Simulation summary

[r2SCAN+rVV10] hexagonal Ni2SnSb (P-6m2), v_{Sb}[0], 32-atom supercell, referenced to the pure elements: formation enthalpy = 3.00 eV
[N12] hexagonal Ba2Sr3In5Sn (P-6m2), v_{Sr}[0] (14-fold site), 33-atom supercell, referenced to the pure elements (remark: doubtful: it includes the strain energy of another functional's geometry): formation enthalpy = 1.57 eV
[LDA] Ti3InN2 (P63/mmc), neutral Ti-on-In antisite, 48-atom cell, from the pure elements (remark: doubtful: it includes the strain energy of another functional's geometry): formation enthalpy = 0.58 eV
[r2SCAN] LaCo2SiP (I4mm), neutral O interstitial, 25-atom cell, from the pure elements: formation enthalpy = -1.67 eV
[PBEsol] monoclinic ordered Sc0.25Ga0.125Al0.625N (Cm), v_{Al}[0] (site 3 of 4), 32-atom supercell, referenced to the pure elements (remark: doubtful): formation enthalpy = 9.04 eV
[PET-MAD-S 1.6 (machine-learned potential)] tetragonal NiAgCu5 (I4mm), v_{Ag}[0], 35-atom supercell, referenced to the pure elements: formation enthalpy = 0.46 eV
[r2SCAN] Rb2MnF5 (P4/mmm), neutral Mn vacancy, 32-atom cell, from the pure elements: formation enthalpy = 8.94 eV
[PBEsol] hexagonal Zr5Sb3 (P6_3/mcm), v_{Zr}[0] (5-fold site), 32-atom host supercell, Zr-rich regime: formation enthalpy = 1.31 eV
[SevenNet-l3i5+D3(BJ) (machine-learned potential)] Cs2ZrO3 (Cmcm), neutral Zr vacancy, 36-atom cell, from the pure elements: formation enthalpy = 14.76 eV
[modified Tersoff (force field)] Si (P21/m), neutral Si vacancy (site 3 of 9), 36-atom cell, from the pure elements (remark: doubtful: the cell, or its vacuum, may be too small for this result): formation enthalpy = 3.58 eV
[PBEsol] rhombohedral La6TaO12 (R-3), v_{O}[0] (next to 4 La), 38-atom supercell, referenced to the pure elements: formation enthalpy = -0.11 eV
[PBEsol+D3(BJ)] trigonal Ba3SSe2 (P-3m1), S_{Se}[0], 24-atom supercell, referenced to the pure elements: formation enthalpy = -0.39 eV
[PBEsol+D3] tetragonal ordered Ge0.5Si0.5O2 (P-42_1m), v_{Ge}[0], 24-atom supercell, referenced to the pure elements (remark: doubtful: it includes the strain energy of another functional's geometry): formation enthalpy = 11.38 eV
[r2SCAN+D3(BJ)] orthorhombic La2Al2Ge (Cmcm), Ge_{i}[0], 30-atom supercell, referenced to the pure elements (remark: doubtful: it includes the strain energy of another functional's geometry): formation enthalpy = 1.67 eV
[r2SCAN] antiperovskite La3InN (Pm-3m), v_{N}[0], 40-atom supercell, referenced to the pure elements (remark: doubtful): formation enthalpy = 4.24 eV
[HSE06] hexagonal Sc2SnN (P6_3/mmc), N_{i}[0], 32-atom supercell, referenced to the pure elements (remark: doubtful: it includes the strain energy of another functional's geometry): formation enthalpy = 0.20 eV
[N12] In8P4As3Sb (P3m1), neutral Sb-on-P antisite (site 3 of 4), 48-atom cell, from the pure elements (remark: doubtful: it includes the strain energy of another functional's geometry): formation enthalpy = 0.21 eV
[HSE06] tetragonal NbRu3Si2 (P4/mmm), Nb_{Ru}[0] (13-fold site), 24-atom supercell, referenced to the pure elements (remark: doubtful: it includes the strain energy of another functional's geometry): formation enthalpy = 1.61 eV
[PBEsol] rhombohedral In7AsSb6 (R3m), v_{Sb}[0] (site 5 of 6), 42-atom supercell, referenced to the pure elements: formation enthalpy = 2.13 eV
[r2SCAN] MgNi3 (P-4m2), neutral Ni vacancy (12-fold site), 24-atom cell, Mg-rich: formation enthalpy = 1.15 eV
[PBEsol] tetragonal Ca2Pd4InSb3 (P-4m2), Ca_{Pd}[0] (site 2 of 3), 30-atom supercell, referenced to the pure elements: formation enthalpy = 0.42 eV
[BEEF-vdW] In6AlAs5Sb2 (P1), neutral Cu interstitial, 28-atom cell, from the pure elements (remark: doubtful: it includes the strain energy of another functional's geometry): formation enthalpy = 1.56 eV
[HSE06] hexagonal CaYNi2As2 (P6_3/mmc), v_{Y}[0], 36-atom supercell, referenced to the pure elements (remark: doubtful: it includes the strain energy of another functional's geometry): formation enthalpy = 5.48 eV
[HSE06] rhombohedral Ag3SbSe3 (R-3), v_{Sb}[0], 28-atom supercell, referenced to the pure elements (remark: doubtful: it includes the strain energy of another functional's geometry): formation enthalpy = 1.94 eV